Compound  Symmetry  Case  Functional  Remark  E_vac − E_F [eV]
TiMo2Al  F-43m  (110) surface, 4.4 Å film  GGA-PBEsol  -  4.55
AlGaCa6  -  thin film exposing the (100) face, t_film ≈ 13 Å, surface ∥ parent {110}_tet, In replacing the outermost Al  GGA-PBEsol  -  3.02
(110)-oriented W2VSi6 surface  I4/mmm, no. 139  4.5 Å thick film  vdW-DF3-opt1  -  4.51
(0001)-oriented Al3Zn2 surface  P-3m1, no. 164  11.5 Å thick film  GGA-PBEsol  -  4.01
(0001)-oriented Pt2Te surface  P63/mmc, no. 194  4.3 Å thick film  r²SCAN  -  4.97
Ti2Ta2Ru3Cu  R3m  (11-20) surface, 8.7 Å film  GGA-PBEsol  -  4.54
MoWNbTa  -  thin film exposing the (110) face, about 9 Å thick, with ruthenium in place of the outermost molybdenum  optPBE-vdW  -  4.64
U2Co3Si  P63/mmc  (10-10) surface, 4.4 Å film  optPBE-vdW  -  3.66
(001)-oriented PdTi4 surface  I4/mmm, no. 139  8.5 Å thick film  r2SCAN+SOC  -  3.45
Sc3AgAl3Ge2  P-62m  (10-10) surface, 5.8 Å film  vdW-DF3-opt2  -  3.64
(11-20)-oriented Mo2NbTiN4 surface  P-6m2, no. 187  7.1 Å thick film  HSE  -  3.76
Mg2ScPd  F-43m  (110) surface, 4.7 Å film  v2-sregTM  -  3.80
(100)-oriented Cu2Ni3Co2 surface  I4mm, no. 107  6.1 Å thick film  SOGGA  -  4.49
(110)-oriented BiAgSr2 surface  Fm-3m, no. 225  14.0 Å thick film  GGA-PBEsol  doubtful  2.97
(100)-oriented NiPdFe2 surface  I4/mmm, no. 139  9.0 Å thick film  HSEsol  doubtful: the cells may be in different spin or electronic states, so their differences needn't come from the stated change  4.49
Ti3ZrS4Se4  -  2D form  rev-vdW-DF2  -  5.58
(11-20)-oriented NiMg2Si surface  P63/mmc, no. 194  6.1 Å thick film  r²SCAN  -  4.05
AsP3  Pm  sheet, 4 layers  HSE06+D3(BJ)  doubtful  4.15
(10-10)-oriented AgTi3Te6 surface  R-3, no. 148  7.6 Å thick film  GGA-PBEsol  -  4.83
Sr6RhSb2  -  (10-10) film, about 8 Å thick (on the ordered crystal's own axes), with Ca for the outermost Sr  PBEsol+D3(BJ)-ATM  -  2.96
(11-20)-oriented Ag2PdY3 surface  P-3m1, no. 164  7.5 Å thick film  r²SCAN  -  3.27
PtLaI  -  Te atom occupying an I lattice site in a sheet, 1 of 8 replaced  LDA  doubtful  5.01
(001)-oriented AgBaSi surface  P213, no. 198  10.2 Å thick film  r²SCAN  -  3.28
La3PdZn  C2/m  (100) surface, 8.2 Å film  HSE  -  2.71
OsOCl2  Immm, no. 71  2D form, 3L  BEEF-vdW  doubtful  5.34
(010)-oriented AlGa2Sr2 surface  C2/m, no. 12  9.2 Å thick film  r²SCAN  -  3.13
SnSc2N  -  thin film exposing the (11-20) face, thickness: approx. 10 Å, indexing: ordered cell  GGA-PBEsol  -  3.14
RuRhCoAl  P3m1  (11-20) surface, 4.1 Å film  LDA  -  4.59
(101)-oriented AlBaSiF surface  P4/nmm, no. 129  11.5 Å thick film  LDA  -  3.98
(100)-oriented Al4Mo surface  I4/m, no. 87  16.4 Å thick film  r²SCAN  -  4.63
Zr2Ta3Ge4  P21/c  (010) surface, 3.5 Å film  r²SCAN  -  4.11
(110)-oriented NiFe3Mn surface  I4mm, no. 107  5.9 Å thick film  r²SCAN  doubtful  4.53